Formula	Symmetry	Case	Functional	Remark	Electronic density of states near the Fermi level (within about 0.2 eV) [states/eV per atom]	Spin polarization near the Fermi level [%]	Largest on-site spin moment [Bohr magnetons]
MoFeRhNi	I-4m2	(100) surface, 9.1 Å film	DFT-r2SCAN	doubtful	0.864	-16.99	3.130